Simulation summary

SrCd2MnF8 in No. 82; r²SCAN+U; m_h (∥ ab): 22 m0
Ca3Au2Si3 in No. 63; DFT-r2SCAN; reflectivity at 450 nm: 46 %; reflectivity at 550 nm: 49 %; reflectivity at 633 nm: 45 %; reflectivity at 650 nm: 45 %
Sr2Au3Sn in No. 44; DFT-r2SCAN; 5d orbital population per Au atom (occupied states): 9.8; occupied Au 5d band center relative to the Fermi level: -4.68 eV; 5s orbital population per Sn atom (occupied states): 1.7; occupied Sn 5s band center relative to the Fermi level: -7.41 eV; 5p orbital population per Sn atom (occupied states): 3.4; occupied Sn 5p band center relative to the Fermi level: -2.44 eV
Cu2SiS3 in No. 43; r²SCAN shifted to the HSE06 gap; refractive index along the a axis at 589 nm: 2.94; refractive index for 589 nm light polarised parallel to the b-axis: 2.90; refractive index for 589 nm light polarised parallel to the c-axis: 2.93
Bi2Se2IBr in No. 156; r²SCAN+rVV10 shifted to the HSE06 gap; calculated excess of the optical onset over the energy gap: 0.11 eV; optical absorption edge at 10 μm⁻¹ (direct transitions only): 2.50 eV; direct absorption coefficient at 589 nm: 2.0 per μm; limiting efficiency of a 0.5-micrometre-thick solar cell based on the direct absorption spectrum: 22.8 %
CaRh4As12 in No. 204; DFT-r2SCAN; imaginary part of the interband dielectric function at 3 eV: 26; imaginary part of the interband dielectric function at 5 eV: 12
Ba8P5 in C2/m; r²SCAN+rVV10; E_f: -1.12 eV/atom
Hf3AuIn2 in P4/mmm; DFT-r2SCAN; avg. Bader vol. (Hf): 17.2 Å3; avg. Bader vol. (Au): 23.4 Å3; avg. Bader vol. (In): 24.2 Å3